Simulation summary

| Formula | Space group | Case | Theory | Result |
|---|---|---|---|---|
| tetragonal Mn<sub>2</sub>Ba<sub>2</sub>OSe<sub>2</sub>F<sub>2</sub> | I4/mmm | ↑↓↑↓ spin stacking of (101) planes | HSEsol | computed band gap 2.47 eV |
| Ti3MoN4 | Cmmm | - | GGA-PBEsol | volume 9.4 A^3/atom |